Simulation summary

crystal & symmetry & system & method & result \\
\hline
CuBi3O6 & P2/m & (110) slab, 12.6 Å thick layer & DFT-HSE06 & electron affinity (EA) 4.48 eV \\
W4STe7 & Pm & neutral tungsten vacancy (VW) (site 3 of 4), 24-atom host supercell & DFT-HSE06 & calculated energy gap between occupied and unoccupied states 0.138 eV \\
W2Mo5 & I4/mmm & neutral tungsten-on-molybdenum antisite (WMo) (next to 8 Mo), 35-atom host supercell & r²SCAN+SOC & electronic DOS in a window of about ±0.4 eV centered on the Fermi energy 0.529 states/eV per atom \\
TaWS2Se2 & Pm & bromine replacing selenium (BrSe) (site 1 of 4), sublattice concentration 1/8 & rev-vdW-DF2 & energy of substitution 0.51 eV \\
Y5RhAu4 & P4/mmm & - & PET-OMAD-S (machine-learned potential) & C44 35.74 GPa; Poisson's ratio (Voigt–Reuss–Hill average) 0.341; longitudinal sound velocity vl (polycrystalline) 3.676 km/s; isotropic aggregate VS 1.807 km/s; θD from elastic constants 216.6 K \\
CoNi2B & Cmcm & (110) slab, 7.8 Å thick layer & DFT-HSE06 & electronic DOS in a window of about ±0.2 eV centered on the Fermi energy 0.268 states/eV per atom; electron spin polarization in an energy window around EF -15.83 %; largest atomic spin magnetic moment 2.132 μ_B \\
SrCa2O3 & P-3m1 & (10-10) surface, 9.0 Å film & MACE-MPA-0+D3(BJ) (machine-learned potential) & surface formation energy 2.15 J m-2 \\
Sc8C5 & C2/m & Zr substituting for Sc (site 2 of 3), 1 in 16 & r²SCAN+SOC & energy of substitution -0.17 eV \\